First-principles data

Sn4Si3Ge3 (Cm, No. 8) by r2SCANh (remark: doubtful) → calculated bandgap 0.64 eV
CaPt2SiGe (I4mm) by HSE → calculated bandgap 0.00 eV